cesium rubidium thallium chloride (Cs₂RbTlCl₄) (I4/mmm, tetragonal), -2% uniaxial deformation along [001] by PBEsol => strain energy 2.065 meV per atom, σ_uniaxial (tensile > 0) -0.857 GPa
cadmium zinc selenide (Cd₃ZnSe₄) (Amm2, orthorhombic), shear strain of +3.6% between the [010] and [100] directions by PBEsol => strain energy 1.114 meV per atom, shear stress τ 0.373 GPa
Cs₂HgGeSe₄ (I4̄2m, tetragonal), -2.4% uniaxial deformation along [110] by r2SCAN => strain energy 0.996 meV per atom, σ_uniaxial (tensile > 0) -0.400 GPa
MgZn₄SSe₄ (I4̄m2, tetragonal), -2% uniaxial deformation along [001] by r2SCAN => strain energy 1.341 meV per atom, σ_uniaxial (tensile > 0) -0.919 GPa
Sn₆STe₅ (P3̄m1, trigonal), ε_biax = -4.5% in the (101̄0) plane, all other strains zero by r2SCAN+SOC => strain energy 47.06 meV per atom, average in-plane stress (tensile positive) -5.901 GPa
strontium yttrium fluoride (SrY₂F₈) (C2/m, monoclinic), -1% uniaxial deformation along [001] by PET-MAD-S 1.6 (machine-learned potential) => strain energy 0.590 meV per atom, σ_uniaxial (tensile > 0) -1.447 GPa
LiNbO3-type ZnGeO3 (R3c), +2% uniaxial strain along [11-20] by r2SCAN => strain energy 3.820 meV per atom, σ_uniaxial (tensile > 0) 6.454 GPa
hafnon (hafnium silicate), ε_biax = +2% in the (110) plane by PBEsol => strain energy 8.756 meV per atom, average in-plane stress (tensile positive) 6.422 GPa
SiSn (P6̄m2, hexagonal), ε_biax = +1.6% in the (0001) plane by SOGGA11 => strain energy 5.278 meV per atom, average in-plane stress (tensile positive) 2.028 GPa
wurtzite cadmium sulfide, -0.75% uniaxial deformation along [11̄00] by OFR2 => strain energy 0.320 meV per atom, σ_uniaxial (tensile > 0) -0.326 GPa
Ag₂ZnSiO₄ (Pc, monoclinic), +1% uniaxial deformation along [001] by WC => strain energy 0.168 meV per atom, σ_uniaxial (tensile > 0) 0.399 GPa
rubidium palladium hydride (Rb₂PdH₆) (Fm3̄m, cubic), -1.6% uniaxial deformation along [110] by PET-OMat-S+D3(BJ) (machine-learned potential) => strain energy 0.248 meV per atom, σ_uniaxial (tensile > 0) -0.307 GPa
francium silver copper selenide (FrAgCu₂Se₂) (C2/m, monoclinic), ε_biax = +2% in the (010) plane by PBEsol => strain energy 2.342 meV per atom, average in-plane stress (tensile positive) 0.583 GPa
AlN (aluminum nitride) (P4₂/mnm, tetragonal), +3% uniaxial deformation along [110] by PET-MAD-S 1.6 (machine-learned potential) => strain energy 8.780 meV per atom, σ_uniaxial (tensile > 0) 8.712 GPa
indium gallium aluminum antimonide (InGa₂AlSb₄) (P4̄2m, tetragonal), ε_biax = +2% in the (001) plane by PBEsol => strain energy 4.795 meV per atom, average in-plane stress (tensile positive) 1.280 GPa
barium lead fluoride (Ba₂PbF₆) (Immm, orthorhombic), ε_biax = +1.6% in the (010) plane by r2SCAN+SOC => strain energy 2.999 meV per atom, average in-plane stress (tensile positive) 1.579 GPa
Hg₄Zn₂S₃Se₃ (P3m1, trigonal), ε_biax = -0.75% in the (0001) plane by PET-OMAD-S (machine-learned potential) => strain energy 0.787 meV per atom, average in-plane stress (tensile positive) -0.684 GPa
NiAs-type magnesium selenide, ε_biax = +1.5% in the (0001) plane by r2SCAN => strain energy 4.357 meV per atom, average in-plane stress (tensile positive) 2.266 GPa
Be₂Zn₃CdSe₂Te₄ (C2, monoclinic), -2% uniaxial deformation along [100] by PET-OMat-S (machine-learned potential) => strain energy 1.483 meV per atom, σ_uniaxial (tensile > 0) -0.889 GPa
beta-aluminum titanate (Cmcm, orthorhombic), -1% uniaxial deformation along [001] by rigid-ion Morse (force field) (remark: doubtful: it relaxed to a cell whose proportions differ from the given one's by over 8%) => strain energy 0.549 meV per atom, σ_uniaxial (tensile > 0) -1.778 GPa
sodium lithium gold fluoride (NaLiAu₂F₈) (C2/m, monoclinic), ε_biax = +3.6% in the (001) plane by r2SCAN => strain energy 7.618 meV per atom, average in-plane stress (tensile positive) 2.220 GPa
magnesium zinc oxide (MgZn₂O₃) (I4/mmm, tetragonal), ε_biax = +0.75% in the (001) plane by r2SCAN-L => strain energy 0.435 meV per atom, average in-plane stress (tensile positive) 1.778 GPa
Sn₅Ge₄Si (Imm2, orthorhombic), shear strain of +2.25% between the [001] and [100] directions by PET-MAD-S 1.6 (machine-learned potential) => strain energy 1.339 meV per atom, shear stress τ 0.711 GPa
indium bismuth antimonide (In₄BiSb₃) (P4̄3m, cubic), ε = +2.4% along [001], all other strain components zero by optB88-vdW => strain energy 3.005 meV per atom, σ_uniaxial (tensile > 0) 1.084 GPa